With r2SCAN+rVV10 with HSE06 band edges, we obtain for Al(111) on a CdP2(110) substrate, lattice match 3 (remark: this method failed a lab check: a barrier's change between two metals on one substrate) a Schottky barrier height for electrons of 0.865 eV and a Schottky barrier height for holes of 1.25 eV.

With r2SCAN+rVV10, we obtain for Ba2NF(10-14) with a GdScO3(001) overlayer a W_sep of 0.908 J m-2, a minimum atom–atom distance between film and substrate of 2.30 Å and an interfacial dipole energy of 1.74 eV.

With r2SCAN+rVV10 with HSE06 band edges, we obtain for Cmcm CaPtO3(110) on Fd-3m C(100) a valence band offset (film relative to the substrate) of -0.324 eV and a conduction band offset (film relative to the substrate) of -2.52 eV.

With r2SCAN with HSE06 band edges, we obtain for the Ca3Ba/amorphous HfSiO4 interface (remark: a learned potential made the glass; doubtful) a Schottky barrier height for holes of 5.11 eV.